crystal & space group & case & method & remark & result \\
\hline
pseudomorphic Ni on the bare W-face of WC(0001) & - & 3 monolayers & r2SCAN+rVV10 & - & work function (WF) 4.23 eV; shortest distance between the first layer and substrate W atoms 2.57 angstrom; QTAIM (Bader) charge per atom of the first layer -0.27 e; surface-layer spin moment per atom, magnitude, from Hirshfeld analysis 1.05 μB; top-layer d-band centroid relative to the Fermi energy -1.80 eV \\
Co & P63/mmc & free-standing 2.97 nm thick (0001) film, 15 atomic layers & r2SCAN on rescaled PBEsol geometries & this method missed its lab check on elements' work functions & WF 4.91 eV \\
hexagonal TaN & P-6m2 & unsupported (0001) film with a thickness of 1.01 nm, made, 7 atomic layers, both faces Ta-terminated & PBEsol on rescaled r2SCAN geometries & this method missed its lab check on elements' work functions & WF 5.15 eV \\
initially bare Pt(111), after adsorbing 15.0 H per nm² & - & 0.80 nm² cell & r2SCAN+rVV10 & a rebuilt layer, which a real surface needn't reach; r2SCAN+rVV10's magnetism here may be an artefact; this method missed its lab check on level shifts & work function (WF) 5.11 eV; ΔΦ relative to the unmodified surface -0.69 eV \\
pseudomorphic Cu/Ir(111) & - & 1 monolayer & r2SCAN+rVV10 & - & work function (WF) 4.94 eV; shortest distance between the first layer and substrate Ir atoms 2.60 angstrom; QTAIM (Bader) charge per atom of the first layer 0.11 e; surface-layer spin moment per atom, magnitude, from Hirshfeld analysis 0.00 μB; top-layer d-band centroid relative to the Fermi energy -2.26 eV \\
cubic Ag & Fm-3m & unsupported nanowire of diameter 1.31 nm with its axis along [111], made, 55 atoms per repeat & PBEsol on rescaled r2SCAN geometries & this method missed its lab check on elements' work functions & WF 4.29 eV \\
pseudomorphic Ru/Ni(111) & - & 2 monolayers & r2SCAN+rVV10 & - & work function (WF) 5.29 eV; shortest distance between the first layer and substrate Ni atoms 2.58 angstrom; QTAIM (Bader) charge per atom of the first layer 0.01 e; surface-layer spin moment per atom, magnitude, from Hirshfeld analysis 0.00 μB; top-layer d-band centroid relative to the Fermi energy -2.06 eV \\
an adlayer of atomic H on Al-terminated Al3Ta(110) & - & 1.4 nm² cell & rev-vdW-DF2 & - & work function of the adsorbate-covered surface at 10.8 per nm² 4.38 eV; adsorbate Bader charge, averaged over the adlayer, at 10.8 adsorbates/nm² -0.72 e; work function of the adsorbate-covered surface at 12.9 per nm² 4.20 eV; adsorbate Bader charge, averaged over the adlayer, at 12.9 adsorbates/nm² -0.72 e \\